Simulation summary

formula, space group, method, long-time d-shell moment in the paramagnet (maximum over sites) [Bohr magnetons], largest equal-time local magnetic moment of any d shell [Bohr magnetons], QP mass enhancement
Zr2Co2NiPd, C2/m, PBEsol+DMFT, 0.267, 1.493, 1.338